DFT results

Task: estimate the transition-state theory on r²SCAN+rVV10 result for the reaction Mo(NtBu)2(NMe2)2 → Mo(NtBu)2(NMe2)* + NMe2* (Mo(NtBu)2(NMe2)2 = bis(tert-butylimido)bis(dimethylamido)molybdenum) at a full inhibitor layer of trimethoxy(propyl)silane (bound by Si(nPr)(OMe)3 → SiC5H13O2* + CH2O* + ½ H2; 2.0 per nm²), less one molecule per cell, on pristine Mo(110) (1.54 nm² cell, gas at 10 Pa) (remark: not checked against measurements; from a constrained structure, not a true saddle; the inhibitors move aside, over an unknown barrier; the top may be a constrained point on the way into the layer; with estimated vibrations).
Answer: base-10 logarithm of the per-site net rate in s⁻¹ at 150 °C, assuming no competing reactions -15.5, base-10 logarithm of the per-site net rate in s⁻¹ at 250 °C, assuming no competing reactions -13.7 and base-10 logarithm of the per-site net rate in s⁻¹ at 350 °C, assuming no competing reactions -12.5

Q: What does HSE06 give for Pd on C's site in 4H-SiC (P63mc) (on the 2b site with 4 Si neighbours at a mean 1.88 Å)?
A: The zero-phonon transition energy for hole capture by the q = +1 defect is 1.66 eV, the dFC (hole capture, initial charge state +1) is 0.53 eV, the mean phonon energy of the q → q + 1 hole-capture transition with q = +1 is 66 meV, the classical nonradiative hole-trapping barrier (defect charge +1 before capture) is 0.60 eV, the free-to-bound emission peak (radiative hole capture, initial q = +1) is 1.13 eV and the luminescence band width at 300 K for capture of a hole by the defect with charge +1 is 0.48 eV.

Task: estimate the RPBE result for Pt diffusion in the fcc Cu matrix, away from grain boundaries (remark: the same calculation in r2SCAN missed its lab check).
Answer: activation energy for migration of the Pt–vacancy pair on Cu sites 1.09 eV

Task: estimate the RPBE//rev-vdW-DF2 result for the elementary step Al(CH3)2* → Al(CH3)* + CH3* on θ-CuAl2(001) with Al termination.
Answer: transition-state energy relative to the adsorbed reactant 0.05 eV

Q: What does rev-vdW-DF2 give for the band of the bend of H bonded to two Si (mixed with the bend of SiH bonded to two Ge; the higher in wavenumber of 2 such; one mode per cell) at the reacting site after the step Cl* + H* → HCl(g) (with both atoms from the first of two neighbouring top atoms that aren't dimerised (SiH-Cl and SiH-H); each site atom also has an outer H) on otherwise H-covered Ge(001)-2×1, with its top layer of Si (2.6 nm² cell) (remark: not checked against measurements; the product may have lower forms)?
A: The infrared band strength per cell for out-of-plane polarisation is 1.9 km/mol.

Q: What does RPBE//r²SCAN+rVV10 give for the removal of one surface atom as H2O(g) on hydroxylated monoclinic-phase HfO2(-111) with 2.3 terminal OH/nm² and 2.3 bridging OH/nm², after adsorbing 6.1 HF/nm² (1.31 nm² cell) (remark: not checked against measurements; a rebuilt layer, which a real surface needn't reach; an upper bound)?
A: The energy cost of removal at the easiest site found, with any ligands abstracted from the surface is 0.36 eV.

Task: estimate the PBEsol (partly with r²SCAN force constants) + T-matrix and Boltzmann transport result for Pb on Si's site in diamond cubic Si (Fd-3m) (neutral, 1e20 defects/cm³, 300 K, relaxation-time approximation) (remark: the same calculation in r2SCAN missed its lab check).
Answer: vibrational frequency below which modes carry 50% of the phonon heat flux 3.3 THz and phonon mean free path at 50% cumulative thermal conductivity 86 nm

Task: estimate the r²SCAN-D4//ωB97X-D3(BJ) result for homolytic cleavage of the Te–I bond in gaseous TeI (remark: not checked against measurements).
Answer: bond dissociation energy (BDE) at 0 K 1.90 eV

Task: estimate the RPBE//r²SCAN+rVV10 result for the reaction Cu* + TiCl4(g) → [1 Ti in Cu's place, with 2 Cl adsorbed]* + CuCl2(g) at a top Cu atom (originally bonded to 3 O) on clean (111) surface of CuO (1.39 nm² cell) (remark: not checked against measurements; another spin state is close in energy; its electronic state is in doubt; r2SCAN+rVV10 distorts this crystal's cell).
Answer: reaction energy for the conversion step -0.21 eV

Q: What does PBEsol on r²SCAN geometries give for a substitutional Ti impurity (TiRe) in rhenium (P6_3/mmc) (remark: not checked against measurements)?
A: The impurity formation energy of Ti with μ_Ti = E_bulk(Ti) is 0.27 eV.

Task: estimate the HSE06 result for an In-for-Al substitution (InAl) in sapphire (alumina) (charge +1, spin 1/2, about C1 symmetry, nucleus: Al with 6 O at 1.85 to 1.97 Å, 3.33 Å from the atom with the most spin) (remark: the isotropic part lacks core polarization).
Answer: isotropic hyperfine parameter a for ²⁷Al -10.0 MHz and axial part b of the aluminum-27 hyperfine interaction (A∥ = A_iso + 2b) 0.73 MHz

Task: estimate the scalar-relativistic PBE0 result for a neutral Ar atom interacting with a neutral Rb atom in vacuum (lowest electronic state found, relative to the separate atoms) (remark: not checked against measurements).
Answer: interatomic potential energy U(r) at r = 3 Å 0.207 eV, interatomic potential energy U(r) at r = 3.25 Å 0.106 eV and interatomic potential energy U(r) at r = 3.5 Å 0.059 eV

Q: What does r²SCAN+SOC give for Nb4CoP (P4/mcc) (r2SCAN structure)?
A: The average Fermi velocity is 2.26 ×10⁵ m/s.

Q: What does ωB97X-D3(BJ) give for gaseous RuF(CO)4 (name: tetracarbonylfluororuthenium)?
A: The q_Hirshfeld(Ru) is 0.32 e, the q_Hirshfeld(F) is -0.38 e, the lowest carbonyl ligand Hirshfeld charge q(CO) is -0.05 e, the maximum Hirshfeld partial charge among the CO ligands is 0.05 e, the Hirshfeld spin population ρ_spin(Ru) is 0.63 and the Hirshfeld spin population ρ_spin(F) is 0.05.

Task: estimate the ωB97M-V//ωB97X-D3(BJ) result for gaseous TiClBr3 (name: tribromochlorotitanium) (remark: not checked against measurements; unsure, as CCSD(T) disagrees).
Answer: VEA 2.71 eV, adiabatic electron affinity Eea 3.25 eV and vertical photodetachment energy of the anion 3.63 eV

Q: What does HSE06 on r²SCAN geometries give for an extra Cu atom in amorphous Si4O5N2 (charge +2, Fermi level at mid-gap, mean over cells' lowest sites) (remark: not checked against measurements; a learned potential made the glass)?
A: The E_sol (ref. free Cu atom) is 0.57 eV.

Task: estimate the B2GP-PLYP-D3(BJ)//ωB97X-D3(BJ) result for gaseous TiS⁻ (doublet, anion of: titanium monosulfide).
Answer: change in electronic energy from doublet to quartet 0.43 eV

Q: What does HSE06 give for interstitial-type O defect near the boundary of non-crystalline Al2O3 on non-crystalline InGaZnO4 (0.8 Å into the amorphous InGaZnO4 from interface 1, bonded to 1 O at charge +2, bonded to 1 Al + 1 Ga + 1 Zn at charge -2) (remark: one site in one model; a metastable level; the glass itself may hold the carrier; includes a wider rearrangement of the stack; the defect moves or rebonds away from this site; not converged with the cell's size; this method missed its lab check)?
A: The thermodynamic transition level ε(-1/-2) relative to the valence band maximum of amorphous Al2O3 is 0.31 eV and the thermodynamic transition level (-1/-2), energy below the conduction band minimum of amorphous Al2O3 is 5.13 eV.

Q: What does r²SCAN give for complex of one Al atom on an Cu site and one Cu vacancy in CuAl (C2/m) (cell with β = 125°) (remark: not checked against measurements; a lower path may exist; the path runs obliquely to this direction)?
A: The migration volume along c is 2.5 Å^3, the Vineyard prefactor of the jump rate, c-axis hop is 27 THz and the absolute value of the imaginary vibrational frequency at the transition state for the jump along the c axis is 3.3 THz.

Q: What does r²SCAN+rVV10 give for polar orthorhombic ZrO2 with Ge substituting for 6.25% of the cations ((001) film at +1% biaxial strain, one quasi-random Zr30Ge2O64 cell, single domain, axis 1 the long one and 3 along the polarization as counted from fluorite) (remark: not checked against measurements)?
A: The elastic stiffness constant C11 is 263 GPa, the elastic stiffness constant C22 is 362 GPa, the elastic stiffness constant C33 is 364 GPa, the elastic stiffness constant C23 is 126 GPa, the elastic stiffness constant C13 is 83 GPa and the elastic stiffness constant C12 is 95 GPa.

Q: What does optB88-vdW//PBE0-D3(BJ) give for the gas-phase reaction Al(N(CH3)2)(C2H5)2 → AlH(C2H5)2 + CH3NCH2 (remark: the same calculation in ωB97M-V missed its lab check on main-group barriers; the saddle lies below the separated products)?
A: The one-step enthalpy of activation, 298 K is 135.8 kJ/mol.

Q: What does HSE06 on r²SCAN geometries give for an O atom (bonded to 1 In and 3 Zn; 3.35 Å from the defect) at interstitial H (charge +1; as a hydroxyl; nearest metals Zn at 2.5 Å, In at 2.6 Å, Zn at 2.6 Å, In at 2.8 Å and In at 3.0 Å) in InGaZnO4 (amorphous, low density, 4.75 g/cm³) (remark: such values missed their lab check; a learned potential made the glass)?
A: The ¹⁷O C_Q is -3.20 MHz.

Q: What does transition-state theory on HSE06-D3(BJ)//r²SCAN+rVV10 give for the reaction O-[C4H12NSi]* + Hf(NMe2)4 → O-Hf(NMe2)3* + [C4H12NSi]NMe2* (Hf(NMe2)4 = tetrakis(dimethylamido)hafnium) at a full inhibitor layer of bis(dimethylamino)dimethylsilane (bound by SiMe2(NMe2)2 + H* → SiC4H12N* + C2H7N; 2.3 per nm²), less one molecule per cell, on monoclinic ZrO2(-111), hydroxylated (4.5 bridging OH per nm²) (1.33 nm² cell, gas at 10 Pa) (remark: not checked against measurements; an unconfirmed saddle; the product can fall back, so it assumes a further step that takes 1 s; with estimated vibrations)?
A: The base-10 logarithm of the per-site net rate in s⁻¹ at 150 °C, assuming no competing reactions is -33.9, the base-10 logarithm of the per-site net rate in s⁻¹ at 250 °C, assuming no competing reactions is -26.6 and the base-10 logarithm of the per-site net rate in s⁻¹ at 350 °C, assuming no competing reactions is -24.6.

Task: estimate the RPBE+D4 result for Si at the coincidence interface of Cu(111) with two sheets of graphene (one solute atom per 0.66 nm², matched at 12:13 surface cells, rotated by 16.1°, graphene strained by -1.5% and -1.5%) (remark: the same calculation in r2SCAN missed its lab check; an idealized interface, with no sites tried inside the graphene).
Answer: Rice-Wang strengthening energy per solute atom (negative if embrittling) with the solute on the graphene fracture surface 5.02 eV

Task: estimate the binary-encounter-Bethe (BEB) theory on Hartree-Fock orbitals with an ωB97M-V threshold result for gaseous BMeI (name: iodo(methyl)boron) (remark: not checked against measurements).
Answer: total electron-impact ionization cross section at 8 eV 0.0651 Å², total electron-impact ionization cross section at 10 eV 0.397 Å², total electron-impact ionization cross section at 12 eV 1.20 Å², total electron-impact ionization cross section at 15 eV 2.71 Å², total electron-impact ionization cross section at 20 eV 5.19 Å² and total electron-impact ionization cross section at 30 eV 8.20 Å²

Q: What does RPBE//rev-vdW-DF2 give for H2O adsorbed on Al/Co-terminated CoAl(110) (remark: the same calculation in rev-vdW-DF2 missed its lab check)?
A: The adsorption energy E_ads (negative = bound) is -0.12 eV.

Task: estimate the RPBE//r²SCAN+rVV10 result for the reaction GeH4(g) → GeH3* + H* (dissociative adsorption; GeH3 goes to the Ge atom and H to the Si atom) at two neighbouring rebonded atoms at a step's foot (bare Si and bare Ge) on otherwise H-terminated Si(001)-(2×1) with rebonded SB steps (4.73 nm² cell) (remark: not checked against measurements).
Answer: adsorption energy of the reactant before it reacts (negative values mean binding) -0.12 eV and E(product) − E(separated reactants) -1.94 eV

Q: What does r²SCAN-D4/SMD//B3LYP-D4 give for the aqueous cleavage of the Si-N bond of SiF3-NHSiH3 (a cluster model of silicon nitride) by HF with H3O⁺ (3 further explicit waters, etchant at 1 mol/L, its parts already together, associative path) (remark: this method missed its lab check; the change with temperature is unreliable; rough, as its top isn't a saddle; ωB97M-V's Si-N barriers are far below those from measured etch rates)?
A: The log₁₀(k_TST/s⁻¹) per bond (80 °C, [preassociated etchant] = 1 M) is 5.1.

Q: What does CCSD(T)//PBE0-D3(BJ) give for the gas-phase reaction TaCl4(NHiPr) → TaCl4(NH2) + propene (remark: not checked against measurements)?
A: The ΔH_298K for the reaction is 77.9 kJ/mol.

Task: estimate the r²SCAN + Boltzmann transport with a constant mean free path result for SrHg2 (P6/mmm) (r2SCAN structure) (remark: this method missed its lab check; the lattice has imaginary phonons at 295 K in one or more functionals; a component's sign depends on the scattering that is assumed).
Answer: low-field ordinary Hall constant at 295 K for a field applied along the a direction (positive if hole-like) -0.662 ×10⁻¹⁰ m³/C, low-field ordinary Hall coefficient RH at 295 K for B ∥ c 7.98 ×10⁻¹⁰ m³/C and direction-averaged ordinary low-field Hall coefficient RH at 295 K (negative for electrons) 2.22 ×10⁻¹⁰ m³/C

Task: estimate the r²SCAN+rVV10//rev-vdW-DF2 result for the elementary step SiH2F* + * → SiH2* + F* on CoSi2(111) with Si termination (remark: the same calculation in rev-vdW-DF2 missed its lab check).
Answer: transition-state energy relative to the adsorbed reactant 0.37 eV

Task: estimate the HSE06 ΔSCF on r²SCAN+rVV10 geometries result for an O atom (in C3H6O2; bonded to H and C) of reacted EtCOOH (turned into C4H9O2 (with CH3 from the slab, on Si)) on α-cristobalite SiO2(101) with 2.4 OSiMe3 and 2.4 OH per nm² (coverage 0.61 per nm²) (remark: its lab check passed, but had no case like this; one of several forms of this termination; other products may be lower).
Answer: O 1s XPS binding energy referred to the vacuum level of the surface before adsorption and calibrated to a single measured peak 537.62 eV and O 1s binding energy shift relative to the substrate peak 0.39 eV